Computed values

Task: estimate the DFT-r2SCAN result for AsHLaNi [P3m1].
Answer: phonon-limited resistivity at 300 K along the best direction in r2SCAN 20.21 μΩ cm, ratio of the highest to the lowest resistivity by direction in r2SCAN 1.55, phonon-limited resistivity at 77 K by Ziman's formula in r2SCAN 4.53 μΩ cm, rise of the phonon-limited resistivity with temperature at 300 K 0.38 % per K, Drude lifetime of the electrons at 300 K in r2SCAN 12.7 fs and plasma energy in r2SCAN 3.82 eV

Q: What does DFT-r2SCAN give for Si4TiV [F222]?
A: The highest vibration at Γ, without the longitudinal shift is 471 cm⁻¹, the lowest optical vibration is 194 cm⁻¹ and the root-mean-square frequency of the vibrations is 298 cm⁻¹.

Q: What does r²SCAN+rVV10 give for Li2O4SiZn [Pc]?
A: The formation energy is -2.5 eV/atom.

Q: What does DFT-r2SCAN give for CaCu2Li3 [P6/mmm]?
A: The net magnetic moment is 0.0 μB/atom.

Task: estimate the DFT-r2SCAN result for Mg7Pd3 [P4/mbm].
Answer: net magnetic moment 0.0 μB/atom

Task: estimate the PBEsol, at 300 K with vibrations result for D022 Al3Hf [I4/mmm].
Answer: volume at 300 K with vibrations by PBEsol 17.10 Å³ per atom

Task: estimate the HSE06+D3 result for ordered SbSI0.5Cl0.5 [Pmc2_1].
Answer: formation energy -0.5 eV/atom

Task: estimate the DFT-r2SCAN result for PdBeSi3 [P3m1].
Answer: density 3.89 g/cm³, energy above competing phases 231 meV/atom, cohesive energy 4.39 eV/atom and states at Fermi level 0.34 per eV per atom